Calculated properties

crystal & symmetry & theory & result \\
\hline
TiMnSi$_{4}$ (titanium manganese silicide) & P2 & r²SCAN & mean Bader basin volume (Ti) 9.3 Å³; mean Bader basin volume (Mn) 11.0 Å³; mean Bader basin volume (Si) 14.4 Å³ \\
NaAgPuCl$_{6}$ (sodium silver plutonium chloride) & P-31c & r²SCAN+U & mean Bader basin volume (Na) 9.1 Å³; mean Bader basin volume (Ag) 19.9 Å³; mean Bader basin volume (Pu) 18.1 Å³; mean Bader basin volume (Cl) 31.9 Å³ \\
ScIn$_{3}$F$_{6}$ (scandium indium fluoride) & I4/m & r²SCAN & mean Bader basin volume (Sc) 8.1 Å³; mean Bader basin volume (In) 27.8 Å³; mean Bader basin volume (F) 15.5 Å³ \\
Cs$_{2}$NaAmF$_{6}$ (cesium sodium americium fluoride) & Fm-3m & r²SCAN & mean Bader basin volume (Cs) 33.8 Å³; mean Bader basin volume (Na) 8.1 Å³; mean Bader basin volume (Am) 17.6 Å³; mean Bader basin volume (F) 16.6 Å³ \\
Fr$_{2}$Mg$_{3}$S$_{4}$ (francium magnesium sulfide) & Ibam & r²SCAN+rVV10 & mean Bader basin volume (Fr) 40.2 Å³; mean Bader basin volume (Mg) 6.3 Å³; mean Bader basin volume (S) 39.0 Å³ \\
MnPd3In & C2/c & r²SCAN & mean Bader basin volume (Mn) 11.6 Å³; mean Bader basin volume (Pd) 17.5 Å³; mean Bader basin volume (In) 15.3 Å³ \\
Sc2ZrPdO & P4/mmm & r²SCAN & mean Bader basin volume (Sc) 11.5 Å³; mean Bader basin volume (Zr) 16.3 Å³; mean Bader basin volume (Pd) 32.5 Å³; mean Bader basin volume (O) 10.8 Å³ \\
LuTeCl & Pmmn & r²SCAN+rVV10 & mean Bader basin volume (Lu) 14.9 Å³; mean Bader basin volume (Te) 43.3 Å³; mean Bader basin volume (Cl) 34.4 Å³ \\
In5S7 & C2/m & r²SCAN & mean Bader basin volume (In) 16.9 Å³; mean Bader basin volume (S) 27.1 Å³ \\
CoCaTe$_{2}$O$_{8}$ & Cmmm & r²SCAN+U & mean Bader basin volume (Ca) 10.7 Å³; mean Bader basin volume (Co) 9.5 Å³; mean Bader basin volume (Te) 9.2 Å³; mean Bader basin volume (O) 13.6 Å³ \\
TiP$_{4}$O$_{12}$ & Pbcn & r²SCAN & mean Bader basin volume (Ti) 6.8 Å³; mean Bader basin volume (P) 2.9 Å³; mean Bader basin volume (O) 16.9 Å³ \\
Ca-Cu-Sn compound CaCuSn$_{2}$ & P2$_{1}$/m & r²SCAN & mean Bader basin volume (Ca) 15.5 Å³; mean Bader basin volume (Cu) 18.6 Å³; mean Bader basin volume (Sn) 30.8 Å³ \\
Mg-Rh-Au compound Mg$_{4}$RhAu$_{2}$ & R-3m & r²SCAN & mean Bader basin volume (Mg) 6.3 Å³; mean Bader basin volume (Rh) 25.6 Å³; mean Bader basin volume (Au) 38.4 Å³ \\
La5NiRe3O16 & P-1 & r²SCAN+U & mean Bader basin volume (La) 17.6 Å³; mean Bader basin volume (Ni) 8.8 Å³; mean Bader basin volume (Re) 9.8 Å³; mean Bader basin volume (O) 12.2 Å³ \\
Ca-La-Cu compound CaLaCu$_{2}$ & P6$_{3}$/mmc & r²SCAN & mean Bader basin volume (Ca) 15.8 Å³; mean Bader basin volume (La) 26.1 Å³; mean Bader basin volume (Cu) 26.0 Å³ \\
C$_{8}$H$_{9}$NO$_{3}$ & P2$_{1}$ & r²SCAN+rVV10 & mean Bader basin volume (C) 9.1 Å³; mean Bader basin volume (H) 4.8 Å³; mean Bader basin volume (O) 15.7 Å³; mean Bader basin volume (N) 22.6 Å³ \\
AmS (americium sulfide) & Fm-3m & r²SCAN & mean Bader basin volume (Am) 21.9 Å³; mean Bader basin volume (S) 26.6 Å³ \\
Pd-Au-Zn compound Pd$_{2}$Au$_{2}$Zn$_{5}$ & P-1 & r²SCAN & mean Bader basin volume (Pd) 17.2 Å³; mean Bader basin volume (Au) 19.6 Å³; mean Bader basin volume (Zn) 12.1 Å³ \\
YHfAu4 & P4/mmm & r²SCAN & mean Bader basin volume (Y) 13.9 Å³; mean Bader basin volume (Hf) 13.2 Å³; mean Bader basin volume (Au) 22.5 Å³ \\
Sc6Pt2Ga & Immm & r²SCAN & mean Bader basin volume (Sc) 15.0 Å³; mean Bader basin volume (Pt) 31.7 Å³; mean Bader basin volume (Ga) 35.8 Å³ \\
Cu-Ag compound Cu$_{3}$Ag$_{4}$ & I4/mmm & r²SCAN & mean Bader basin volume (Cu) 11.9 Å³; mean Bader basin volume (Ag) 16.9 Å³ \\
α-LaI$_{3}$O$_{9}$ & - & r²SCAN & mean Bader basin volume (La) 17.9 Å³; mean Bader basin volume (I) 16.8 Å³; mean Bader basin volume (O) 15.0 Å³ \\
Ca-La-Au compound Ca$_{2}$LaAu$_{3}$ & Cmmm & r²SCAN & mean Bader basin volume (Ca) 14.1 Å³; mean Bader basin volume (La) 21.9 Å³; mean Bader basin volume (Au) 32.6 Å³ \\
Mg-Ru-Sn compound MgRu$_{2}$Sn & Fm-3m & r²SCAN & mean Bader basin volume (Mg) 5.0 Å³; mean Bader basin volume (Ru) 20.3 Å³; mean Bader basin volume (Sn) 16.6 Å³ \\